Simulation summary

Formula  Symmetry  Case  Functional  Remark  Surface formation energy [J m⁻²]
TiNbAl4  Amm2, No. 38  (010) surface plane, film thickness 3.9 Å  DFT (PBEsol)  doubtful: it includes the strain energy of another functional's geometry  2.1
Ga3Sc2AlN6  P31m, No. 157  (10-10) surface plane, film thickness 9.9 Å  DFT (PBEsol)  -  1.6
wurtzite CdSe  P6_3mc, No. 186  (10-10) surface plane, film thickness 3.7 Å  DFT (PBE)  doubtful: it includes the strain energy of another functional's geometry  0.2
SrAgCuSi  R3m, No. 160  (11-20) surface plane, film thickness 8.4 Å  PET-MAD-S 1.6 (machine-learned potential)  -  0.9
GeSiO4  P-42_1m, No. 113  (100) surface plane, film thickness 4.4 Å  DFT (LDA)  doubtful: it includes the strain energy of another functional's geometry  1.2
CoNiCu2Al6  P3m1, No. 156  (11-20) surface plane, film thickness 4.0 Å  DFT (PBEsol)  -  1.7
Ru2PtNi  Pmmm, No. 47  (110) surface plane, film thickness 4.3 Å  optB86b-vdW  doubtful: it includes the strain energy of another functional's geometry  2.3
RbInS2  I-42d, No. 122  (110) surface plane, film thickness 7.8 Å  MACE-MPA-0 (machine-learned potential)  -  0.3
ScAlN2  R-3m, No. 166  (11-20) surface plane, film thickness 7.6 Å  DFT (PBEsol)  -  2.9
Cu2Al3  P-3m1, No. 164  (0001) surface plane, film thickness 15.2 Å  DFT (PBE)  -  1.1
TaNbC2  R-3m, No. 166  (10-10) surface plane, film thickness 4.6 Å  PET-MAD-S 1.6 (machine-learned potential)  -  3.8
rock-salt InN  Fm-3m, No. 225  (001) surface plane, film thickness 7.0 Å  CHGNet 0.3.0 (machine-learned potential)  -  0.2